| Crystal | Symmetry | System | Functional | Remark | Result |
|---|---|---|---|---|---|
| RbMgInCl6 | P312 | - | PBEsol | - | elastic constant C33 17.77 GPa; elastic constant C44 6.92 GPa; Poisson's ratio (Hill average) 0.309; longitudinal speed of sound in a polycrystal 3.190 km/s; transverse speed of sound in a polycrystal 1.676 km/s; elastic Debye temperature 180.0 K |
| rhombohedral AlZnPS | R3m | under biaxial strain of +1% in the (10-10) plane | HSE06 | - | theoretical band gap 2.9 eV |
| PtTiTe3S | P3m1 | - | r2SCAN+D3(BJ) | - | elastic constant C13 23.44 GPa; elastic constant C33 27.48 GPa; elastic constant C44 15.67 GPa; largest spin moment on one atom 0.226 μB; Poisson's ratio (Hill average) 0.285 |
| rhombohedral AlGa3P2As2 | R3m | +3% biaxial (11-20) strain at constant perpendicular cell length | PBEsol | doubtful | mean electronic relative permittivity 12.04; long-wavelength refractive index (mean over directions) 3.470 |
| trigonal K3ClBr2 | P-3m1 | pressurized to 2 GPa | PBEsol | - | static dielectric constant 5 |
| tetragonal MgRbH2F | P4/mmm | uniaxially strained by +1.5% along [110] | LDA | - | energy relative to the unstrained cell 0.920 meV/atom; uniaxial stress, positive in tension 1.521 GPa |
| tetragonal PtIr2Ti3 | P4/mmm | under biaxial strain of -1.2% in the (001) plane | HSE06 | - | theoretical band gap 0.0 eV |
| orthorhombic HgZn3S3Te | Pmm2 | keeping the Cd3HgS3Te lattice | HSE06 | - | theoretical band gap 0.5 eV |
| monoclinic CdMg2O3 | C2/c | - | r2SCAN | - | lowest optical phonon at the zone centre (negative if imaginary) 135.4 cm⁻¹; mean lattice thermal conductivity at 300 K 5.388 W/(m K); mean lattice thermal conductivity at 300 K with a single isotope of each element 5.440 W/(m K) |
| rhombohedral CdMgSe2 | R3m | keeping the MgZnSe2 lattice | DD-PBE0+SOC | - | theoretical band gap 2.7 eV |
| rhombohedral RhFrF6 | R-3 | - | PBEsol | - | density of states within about 0.2 eV of the Fermi level 0.955 states/eV per atom; spin polarisation near the Fermi level -100 %; shear modulus (Hill average) 4.60 GPa; Young's modulus (Hill average) 11.78 GPa; elastic constant C11 16.58 GPa; elastic constant C12 4.10 GPa |
| orthorhombic PbNb5 | Cmmm | - | PET-OMAD-S (machine-learned potential) | - | lowest optical phonon at the zone centre (negative if imaginary) 75.71 cm⁻¹ |